crystal  symmetry  case  method  remark  result
TaW2S5Se  -  sheet  optB88-vdW  doubtful  electron work function 5.83 eV
GaInO₃  R32  -1% isotropic strain within the (0001) plane  DFT-PBEsol  -  lattice parameter a 5.231 Å; c-axis lattice parameter 14.05 Å; theoretical density 6.959 g/cc; mean distance to the closest neighbouring atom 2.023 Å; shortest bond length from In to its first coordination sphere 2.081 Å; distance from In to its farthest first-shell neighbor 2.264 Å
MnFeCoAl  F-43m  -  DFT-PBEsol  -  volume 11.1 A^3/atom
macedonite (TiPbO₃)  -  +2% isotropic strain within the (110) plane  DFT-PBEsol  -  calculated smallest direct gap 2.448 eV
MoTaAs₂I₂  Cm  -  vdW-DF-cx  doubtful  D(E) averaged from about 0.2 eV below to about 0.2 eV above E_F 0.376 states/eV per atom
cubic antiperovskite Ba₃NAs  -  ε_[111] = +1%, uniaxial  PET-OMat-S (machine-learned potential)  -  volume 33.2 A^3/atom
FeMnP₂S₆  C2  ε_[010] = +0.75%, uniaxial  rev-vdW-DF2  -  net spin moment 0.79 μB/atom
BiBa₄Sb  I4mm  -1% isotropic strain within the (001) plane  AM05  doubtful  D(E) averaged from about 0.2 eV below to about 0.2 eV above E_F 0.541 states/eV per atom